monoclinic Li6MgU2O7N2 (space group C2/m); DFT-r2SCAN; ρ: 6.15 g/cm³; ΔE vs. competing phases: 60 meV per atom; cohesive energy of the solid: 5.25 eV/atom